DFT results

pair of neutral Ga and Ta atoms in vacuum, lowest electronic state found, relative to the separated-atom limit by scalar-relativistic Hartree-Fock (remark: not checked against measurements; lacks spin-orbit coupling, which matters here) → interaction energy ΔE_int at 1.6 Å 14.61 eV, interaction energy ΔE_int at 1.8 Å 6.236 eV, interaction energy ΔE_int at 2 Å 2.121 eV, interaction energy ΔE_int at 2.2 Å 0.211 eV, interaction energy ΔE_int at 2.4 Å -0.507 eV
pair of neutral K and Au atoms in vacuum, lowest electronic state found, relative to the separated-atom limit by scalar-relativistic PBE0 (remark: not checked against measurements) → interaction energy ΔE_int at 0.3 Å 8618.5 eV, interaction energy ΔE_int at 0.35 Å 5796.1 eV, interaction energy ΔE_int at 0.4 Å 4006.9 eV, interaction energy ΔE_int at 0.45 Å 2834.2 eV, interaction energy ΔE_int at 0.5 Å 2056.3 eV, interaction energy ΔE_int at 0.6 Å 1156.3 eV
pair of neutral Sc and Tc atoms in vacuum, lowest electronic state found, relative to the separated-atom limit by scalar-relativistic PBE0 (remark: not checked against measurements) → interaction energy ΔE_int at 0.25 Å 9414.8 eV, interaction energy ΔE_int at 0.3 Å 6267.2 eV, interaction energy ΔE_int at 0.35 Å 4242.5 eV, interaction energy ΔE_int at 0.4 Å 2942.8 eV, interaction energy ΔE_int at 0.45 Å 2113.5 eV, interaction energy ΔE_int at 0.5 Å 1555.3 eV
an isolated pair of neutral Kr and Xe atoms, lowest electronic state found, relative to the separate atoms by scalar-relativistic LDA (remark: the same calculation in r2SCAN missed its lab check on noble gases' repulsion below 80 eV) → interaction energy ΔE_int at 0.3 Å 11260.2 eV, interaction energy ΔE_int at 0.35 Å 7695.5 eV, interaction energy ΔE_int at 0.4 Å 5307.8 eV, interaction energy ΔE_int at 0.45 Å 3767.7 eV, interaction energy ΔE_int at 0.5 Å 2774.0 eV, interaction energy ΔE_int at 0.6 Å 1615.5 eV
pair of neutral Ag and Os atoms in vacuum, lowest electronic state found, relative to the separated-atom limit by scalar-relativistic Hartree-Fock (remark: not checked against measurements) → interaction energy ΔE_int at 0.4 Å 7983.3 eV, interaction energy ΔE_int at 0.45 Å 5519.0 eV, interaction energy ΔE_int at 0.5 Å 3921.7 eV, interaction energy ΔE_int at 0.6 Å 2135.6 eV, interaction energy ΔE_int at 0.7 Å 1225.4 eV, interaction energy ΔE_int at 0.8 Å 714.7 eV
pair of neutral Si and Kr atoms in vacuum, lowest electronic state found, relative to the separated-atom limit by scalar-relativistic CCSD(T) (remark: not checked against measurements) → interaction energy ΔE_int at 1.8 Å 5.167 eV, interaction energy ΔE_int at 2 Å 2.449 eV, interaction energy ΔE_int at 2.2 Å 1.157 eV, interaction energy ΔE_int at 2.4 Å 0.527 eV, interaction energy ΔE_int at 2.6 Å 0.215 eV, interaction energy ΔE_int at 2.8 Å 0.063 eV
pair of neutral O and Re atoms in vacuum, lowest electronic state found, relative to the separated-atom limit by scalar-relativistic Hartree-Fock (remark: not checked against measurements) → interaction energy ΔE_int at 0.5 Å 884.3 eV, interaction energy ΔE_int at 0.6 Å 482.5 eV, interaction energy ΔE_int at 0.7 Å 266.6 eV
an isolated pair of neutral He and Pt atoms, lowest electronic state found, relative to the separate atoms by scalar-relativistic MP2 (remark: not checked against measurements) → interaction energy ΔE_int at 0.1 Å 9523.7 eV, interaction energy ΔE_int at 0.125 Å 6490.4 eV, interaction energy ΔE_int at 0.15 Å 4618.5 eV, interaction energy ΔE_int at 0.2 Å 2551.5 eV, interaction energy ΔE_int at 0.25 Å 1555.3 eV, interaction energy ΔE_int at 0.3 Å 1020.3 eV
pair of neutral Xe and La atoms in vacuum, lowest electronic state found, relative to the separated-atom limit by scalar-relativistic ωB97M-V (remark: not checked against measurements) → interaction energy ΔE_int at 0.8 Å 807.4 eV, interaction energy ΔE_int at 0.9 Å 522.5 eV, interaction energy ΔE_int at 1 Å 347.8 eV, interaction energy ΔE_int at 1.1 Å 241.1 eV, interaction energy ΔE_int at 1.2 Å 172.0 eV, interaction energy ΔE_int at 1.3 Å 124.5 eV
pair of neutral He and Ne atoms in vacuum, lowest electronic state found, relative to the separated-atom limit by scalar-relativistic LDA (remark: the same calculation in r2SCAN missed its lab check on noble gases' repulsion below 80 eV) → interaction energy ΔE_int at 0.6 Å 42.35 eV, interaction energy ΔE_int at 0.7 Å 30.11 eV, interaction energy ΔE_int at 0.8 Å 21.16 eV, interaction energy ΔE_int at 0.9 Å 14.44 eV, interaction energy ΔE_int at 1 Å 9.617 eV, interaction energy ΔE_int at 1.1 Å 6.292 eV
pair of neutral Ti and La atoms in vacuum, lowest electronic state found, relative to the separated-atom limit by scalar-relativistic MP2 (remark: not checked against measurements) → interaction energy ΔE_int at 0.4 Å 3740.2 eV, interaction energy ΔE_int at 0.45 Å 2713.2 eV, interaction energy ΔE_int at 0.5 Å 1967.4 eV, interaction energy ΔE_int at 0.6 Å 1065.9 eV, interaction energy ΔE_int at 0.7 Å 624.0 eV, interaction energy ΔE_int at 0.8 Å 390.8 eV
pair of neutral Ca and Ru atoms in vacuum, lowest electronic state found, relative to the separated-atom limit by scalar-relativistic Hartree-Fock (remark: not checked against measurements) → interaction energy ΔE_int at 0.6 Å 891.6 eV, interaction energy ΔE_int at 0.7 Å 531.2 eV, interaction energy ΔE_int at 0.8 Å 311.0 eV, interaction energy ΔE_int at 0.9 Å 186.4 eV, interaction energy ΔE_int at 1 Å 115.5 eV, interaction energy ΔE_int at 1.1 Å 73.63 eV
pair of neutral Sr and Pb atoms in vacuum, lowest electronic state found, relative to the separated-atom limit by scalar-relativistic PBE0 (remark: not checked against measurements) → interaction energy ΔE_int at 0.8 Å 719.6 eV, interaction energy ΔE_int at 0.9 Å 445.9 eV, interaction energy ΔE_int at 1 Å 284.4 eV
pair of neutral Al and Ta atoms in vacuum, lowest electronic state found, relative to the separated-atom limit by scalar-relativistic ωB97M-V (remark: not checked against measurements; lacks spin-orbit coupling, which matters here) → interaction energy ΔE_int at 1.5 Å 13.91 eV, interaction energy ΔE_int at 1.6 Å 9.153 eV, interaction energy ΔE_int at 1.8 Å 3.410 eV, interaction energy ΔE_int at 2 Å 0.770 eV, interaction energy ΔE_int at 2.2 Å -0.812 eV, interaction energy ΔE_int at 2.4 Å -1.589 eV
pair of neutral F and Ti atoms in vacuum, lowest electronic state found, relative to the separated-atom limit by scalar-relativistic Hartree-Fock (remark: not checked against measurements) → interaction energy ΔE_int at 1.5 Å -1.640 eV
pair of neutral Te and Ir atoms in vacuum, lowest electronic state found, relative to the separated-atom limit by scalar-relativistic r2SCAN (remark: not checked against measurements) → interaction energy ΔE_int at 0.4 Å 8605.8 eV, interaction energy ΔE_int at 0.45 Å 5982.7 eV, interaction energy ΔE_int at 0.5 Å 4305.2 eV, interaction energy ΔE_int at 0.6 Å 2392.0 eV, interaction energy ΔE_int at 0.7 Å 1377.9 eV, interaction energy ΔE_int at 0.8 Å 816.3 eV